Calculated properties

1. amorphous oxide of In and Ga in the atomic ratio 2:1, In atom (bonded to 6 O at 2.15 to 2.34 Å), pristine, quenched model 5: r2SCAN (remark: such values missed their lab check, which had only other elements; a learned potential made the glass; the sign means little, as η is near 1) nuclear quadrupole interaction constant C_Q(¹¹⁵In) 149 MHz, asymmetry parameter of the nuclear quadrupole interaction 0.92